{"compound": "Hf6Pd8Al3Sn3", "space_group": "P-4m2", "method": "DFT-r2SCAN", "rigidity modulus [GPa]": 47, "elastic modulus (E) [GPa]": 127}
{"compound": "Sr₆Ge₂V₃O₁₆", "space_group": "#139", "method": "DFT-r2SCAN", "K_0 [GPa]": 175}
{"compound": "nickel iridium antimonide (NiIrSb₃)", "space_group": "#62", "method": "DFT-PBEsol", "calculated VBM–CBM gap [eV]": 0.0}
{"compound": "yttrium osmium silicide (Y₂Os₃Si₅)", "space_group": "#58", "method": "DFT-r2SCAN", "V/N [Å³/atom]": 16}
{"compound": "tantalum niobium oxide (TaNb₂O₆)", "space_group": "#60", "method": "DFT-r2SCAN", "ρ_calc [g cm⁻³]": 7.26, "energy above the lowest-energy combination of other phases [meV per atom]": 79, "E_coh [eV per atom]": 6.98, "DOS at the Fermi level [per eV per atom]": 0.33}
{"compound": "Ba₂La₂Bi₃ intermetallic", "space_group": "#199", "method": "r2SCAN+rVV10", "magnetic moment [μB per atom]": 0.1}
{"compound": "Cu₄GeO₄", "space_group": "#119", "method": "DFT-HSE06", "calculated VBM–CBM gap [eV]": 2.0}
{"compound": "Si₁₆C₁₅N", "space_group": "#8", "system": "(110) surface", "method": "DFT-r2SCAN", "remark": "may be polar", "surface energy per unit area [J m-2]": 2.6}
{"compound": "sodium metasilicate", "space_group": "#62", "method": "DFT-HSE06", "calculated VBM–CBM gap [eV]": 5.8}
{"compound": "manganese rhodium telluride (Mn₄Rh₃Te₄)", "space_group": "#215", "method": "DFT-r2SCAN", "V/N [Å³/atom]": 20}
{"compound": "Li2NiZnSb2", "space_group": "Pna21", "method": "DFT-r2SCAN", "magnetic moment [μB per atom]": 0.0}
{"compound": "calcium metaborate", "space_group": "#60", "method": "DFT-r2SCAN", "magnetic moment [μB per atom]": 0.0}
{"compound": "RbKNa2Bi2Si2O7(CO3)2", "space_group": "P1", "system": "(001) surface", "method": "HSE06, as a correction to r2SCAN+rVV10", "HSE06-calculated ionization energy (IE) [eV]": 6.59, "depth of the HSE06 conduction band minimum below the vacuum level [eV]": 1.34}
{"compound": "zirconium vanadium boride (ZrV₁₇B₃₆)", "space_group": "#191", "system": "(101̄3) surface", "method": "DFT-PBEsol", "surface energy per unit area [J m-2]": 3.1}
{"compound": "yttrium zirconium nitride (Y₇Zr₈N₁₆)", "space_group": "#166", "method": "DFT-PBEsol", "ρ_calc [g cm⁻³]": 6.55, "energy above the lowest-energy combination of other phases [meV per atom]": 46, "DOS at the Fermi level [per eV per atom]": 0.19}
{"compound": "NaLiMgSiTe₄", "space_group": "#14", "method": "DFT-HSE06", "magnetic moment [μB per atom]": 0.0}
{"compound": "manganese niobium oxide (Mn₃Nb₈O₁₆)", "space_group": "#8", "method": "DFT-r2SCAN", "ρ_calc [g cm⁻³]": 5.90, "energy above the lowest-energy combination of other phases [meV per atom]": 43, "E_coh [eV per atom]": 6.43, "DOS at the Fermi level [per eV per atom]": 0.09}
{"compound": "TaNbO5", "space_group": "I41md", "method": "DFT-r2SCAN", "V/N [Å³/atom]": 14}
{"compound": "lanthanum thorium titanium nitride (La₃Th₂Ti₂N₈)", "space_group": "#107", "method": "DFT-r2SCAN", "V/N [Å³/atom]": 15}
{"compound": "perovskite yttrium scandate", "method": "DFT-r2SCAN", "V/N [Å³/atom]": 12}
{"compound": "Na₂Ca(O₂)₂", "space_group": "#15", "method": "DFT-r2SCAN", "enthalpy of formation [eV per atom]": -1.6}
{"compound": "rubidium scandium hafnium sulfide (RbSc₁₃Hf₆S₃₂)", "space_group": "#2", "method": "r2SCAN+rVV10", "magnetic moment [μB per atom]": 0.0}
{"compound": "chalcopyrite beryllium silicon nitride", "method": "an optimally tuned hybrid", "calculated VBM–CBM gap [eV]": 5.7}
{"compound": "Ca₄La₄IrPd₃₁Al₈", "space_group": "#47", "method": "DFT-r2SCAN", "calculated VBM–CBM gap [eV]": 0.0}
{"compound": "Bi4Mn6O19", "space_group": "I23", "method": "SCAN", "V/N [Å³/atom]": 11}
{"compound": "Ta3Co2Au3", "space_group": "P4/mmm", "method": "DFT-r2SCAN", "rigidity modulus [GPa]": 44, "elastic modulus (E) [GPa]": 123}
{"compound": "Fe10Ga3Sb4", "space_group": "P63/m", "method": "DFT-r2SCAN", "max. atomic moment [Bohr magnetons]": 2.75, "saturation magnetization [T]": 1.10, "absolute DOS spin polarization at E_F [%]": 31, "ferromagnetic stabilization energy relative to the lowest competing magnetic order [meV per magnetic atom]": 5}
{"compound": "thorium iron silicide (ThFe₂Si)", "space_group": "#63", "method": "r2SCAN+rVV10", "V/N [Å³/atom]": 17}
{"compound": "Rh2InGa", "space_group": "Fm-3m", "method": "r2SCAN+rVV10", "K_0 [GPa]": 196}
{"compound": "iron gallium vanadium oxide (Fe₂GaV₃O₁₂)", "space_group": "#2", "method": "r2SCAN+U", "magnetic moment [μB per atom]": 0.0}
{"compound": "La₅O₂NS₄", "space_group": "#12", "method": "DFT-HSE06", "calculated lowest direct bandgap [eV]": 2.76, "calculated fundamental gap including spin–orbit effects [eV]": 2.27}
{"compound": "lutetium yttrium germanide (LuYGe₂)", "space_group": "#38", "method": "DFT-r2SCAN", "K_0 [GPa]": 88}